First-principles data

cubic InN (Fm-3m), at the lattice parameters of PrN; r²SCAN (remark: doubtful); N(E) within ~0.2 eV of EF 0.133 states/eV per atom
orthorhombic TaWC2 (Pmm2), +2% (001) biaxial strain; RPBE; N(E) within ~0.2 eV of EF 0.636 states/eV per atom; ⟨vF⟩ 3.622 10⁵ m/s
trigonal ZrPt2Se6 (P-3m1); GFN1-xTB (tight binding) (remark: doubtful: it relaxed to a cell whose proportions differ from the given one's by over 8%); N(E) within ~0.2 eV of EF 0.421 states/eV per atom
W2IrPt (Pmm2), +3% uniaxial strain along [010]; r²SCAN; N(E) within ~0.2 eV of EF 0.474 states/eV per atom; ⟨vF⟩ 5.644 10⁵ m/s; strain energy 22.43 meV per atom; uniaxial stress σ (positive in tension) 15.76 GPa
cubic Si7C (P-43m), -1.6% (111) biaxial strain; GGA-PBEsol; N(E) within ~0.2 eV of EF 0.075 states/eV per atom; strain energy 6.998 meV per atom; mean in-plane stress σ∥ (positive = tensile) -4.137 GPa
GeScInSe4 (I-4m2), +1% biaxial strain in the (001) plane; revPBE; N(E) within ~0.2 eV of EF 0.282 states/eV per atom; strain energy 1.743 meV per atom; mean in-plane stress σ∥ (positive = tensile) 1.014 GPa
NiFe (C2/m), +1.5% biaxial strain in the (100) plane; r²SCAN; N(E) within ~0.2 eV of EF 0.736 states/eV per atom; ⟨vF⟩ 3.620 10⁵ m/s; spin polarization ratio near the Fermi energy -61.38 %; highest spin moment of any atom 2.960 Bohr magnetons; vs experiment: unstrained Fe0.5Ni0.5 (alloy, Fm-3m): ordered moment 2.6 μB (for Fe, neutron diffraction and magnetometry)
rhombohedral Pt4GeSi3 (R3m); PW91; N(E) within ~0.2 eV of EF 0.209 states/eV per atom